Computed values

YMn2C2 [I4/mmm], spins ferromagnetic by r²SCAN (remark: doubtful: it relaxed to a cell whose proportions differ from the given one's by over 8%) => E_f -0.22 eV atom⁻¹
La3HgO [Pm-3m] by MACE-MPA-0 (machine-learned potential) => Voigt–Reuss–Hill shear modulus 28.22 GPa, E_Hill 74.31 GPa, C11 109.6 GPa, C12 46.53 GPa, C44 26.21 GPa, Poisson's ratio (Voigt–Reuss–Hill average) 0.317